Simulation summary

[BLYP] Pd4Ag3Al (space group I4/mmm, no. 139) (remark: doubtful: it includes the strain energy of another functional's geometry): enthalpy of formation = -0.26 eV atom⁻¹
[MACE-MPA-0 (machine-learned potential)] Zr3Co4Ge2Si2 (space group Immm, no. 71) (remark: without LO-TO splitting): highest Γ-point phonon frequency = 409 cm-1